crystal & symmetry & case & method & remark & result \\
\hline
Li$_3$Sr$_3$Zn & Imm2 & - & G0W0@r²SCAN & - & G0W0 electron lifetime at 2 eV 2.38 fs; inelastic mean free path (IMFP) of 2 eV electrons from G₀W₀ 0.9 nm; inelastic mean free path (IMFP) of 5 eV electrons from G₀W₀ 0.2 nm; G0W0 quasiparticle lifetime of holes 2 eV below the Fermi level 1.6 fs; G0W0 hole inelastic mean free path at 2 eV 0.7 nm \\
Hf$_4$CdC$_3$ & P6$_3$/mmc & - & G0W0@r²SCAN & - & G0W0 electron lifetime at 2 eV 7.9 fs; inelastic mean free path (IMFP) of 2 eV electrons from G₀W₀ 3.1 nm; inelastic mean free path (IMFP) of 5 eV electrons from G₀W₀ 1.1 nm; G0W0 quasiparticle lifetime of holes 2 eV below the Fermi level 8.6 fs; G0W0 hole inelastic mean free path at 2 eV 3.29 nm \\
Ba$_3$HgTl & Cmcm & - & G0W0@r²SCAN & - & G0W0 electron lifetime at 2 eV 3.5 fs; inelastic mean free path (IMFP) of 2 eV electrons from G₀W₀ 0.9 nm; inelastic mean free path (IMFP) of 5 eV electrons from G₀W₀ 0.4 nm; G0W0 quasiparticle lifetime of holes 2 eV below the Fermi level 1.4 fs; G0W0 hole inelastic mean free path at 2 eV 0.5 nm \\
bismuth monotelluride & Fm$\bar{3}$m & - & G0W0@r²SCAN & - & G0W0 electron lifetime at 2 eV 4.6 fs; inelastic mean free path (IMFP) of 2 eV electrons from G₀W₀ 6.9 nm; inelastic mean free path (IMFP) of 5 eV electrons from G₀W₀ 2.7 nm; G0W0 quasiparticle lifetime of holes 2 eV below the Fermi level 14.1 fs; G0W0 hole inelastic mean free path at 2 eV 11.4 nm \\
YSc$_3$Ni$_4$ & R$\bar{3}$m & - & G0W0@r²SCAN & - & G0W0 electron lifetime at 2 eV 6.5 fs; inelastic mean free path (IMFP) of 2 eV electrons from G₀W₀ 1.3 nm; inelastic mean free path (IMFP) of 5 eV electrons from G₀W₀ 0.36 nm; G0W0 quasiparticle lifetime of holes 2 eV below the Fermi level 5.7 fs; G0W0 hole inelastic mean free path at 2 eV 0.5 nm \\
MoRu$_3$ & P6$_3$/mmc & - & G0W0@r²SCAN & - & G0W0 electron lifetime at 2 eV 8.6 fs; inelastic mean free path (IMFP) of 2 eV electrons from G₀W₀ 2.9 nm; inelastic mean free path (IMFP) of 5 eV electrons from G₀W₀ 1.7 nm; G0W0 quasiparticle lifetime of holes 2 eV below the Fermi level 5.6 fs; G0W0 hole inelastic mean free path at 2 eV 1.7 nm \\
Ni3Pb2S2 & R-3m & - & G0W0@r²SCAN & - & G0W0 electron lifetime at 2 eV 8.1 fs; inelastic mean free path (IMFP) of 2 eV electrons from G₀W₀ 4.0 nm; inelastic mean free path (IMFP) of 5 eV electrons from G₀W₀ 1.9 nm; G0W0 quasiparticle lifetime of holes 2 eV below the Fermi level 2.1 fs; G0W0 hole inelastic mean free path at 2 eV 0.224 nm \\
ZrBi$_2$ & I4/mmm & - & G0W0@r²SCAN & - & G0W0 electron lifetime at 2 eV 7.1 fs; inelastic mean free path (IMFP) of 2 eV electrons from G₀W₀ 4.2 nm; inelastic mean free path (IMFP) of 5 eV electrons from G₀W₀ 1.1 nm; G0W0 quasiparticle lifetime of holes 2 eV below the Fermi level 8.9 fs; G0W0 hole inelastic mean free path at 2 eV 4.9 nm \\
silver sulphide & P2$_1$2$_1$2$_1$ & - & G0W0@r²SCAN & a lower bound & G0W0 electron lifetime at 2 eV 32.9 fs; inelastic mean free path (IMFP) of 2 eV electrons from G₀W₀ 15.4 nm \\
ScNb$_3$C$_4$ & Cmmm & - & G0W0@r²SCAN & - & G0W0 electron lifetime at 2 eV 8.5 fs; inelastic mean free path (IMFP) of 2 eV electrons from G₀W₀ 3.9 nm; inelastic mean free path (IMFP) of 5 eV electrons from G₀W₀ 1.3 nm; G0W0 quasiparticle lifetime of holes 2 eV below the Fermi level 12.8 fs; G0W0 hole inelastic mean free path at 2 eV 7.7 nm \\
Pt$_2$AgCd$_4$ & R$\bar{3}$m & start: r²SCAN & G0W0@r²SCAN & - & G0W0 electron lifetime at 2 eV 10.4 fs; inelastic mean free path (IMFP) of 2 eV electrons from G₀W₀ 13.8 nm; G0W0 quasiparticle lifetime of holes 2 eV below the Fermi level 13.4 fs; G0W0 hole inelastic mean free path at 2 eV 2.8 nm; inelastic mean free path (IMFP) of 5 eV electrons from G₀W₀ 3.26 nm \\
Mo$_3$B & Cmcm & - & G0W0@r²SCAN & - & G0W0 electron lifetime at 2 eV 8.3 fs; inelastic mean free path (IMFP) of 2 eV electrons from G₀W₀ 2.71 nm; inelastic mean free path (IMFP) of 5 eV electrons from G₀W₀ 0.9 nm; G0W0 quasiparticle lifetime of holes 2 eV below the Fermi level 8.0 fs; G0W0 hole inelastic mean free path at 2 eV 2.1 nm \\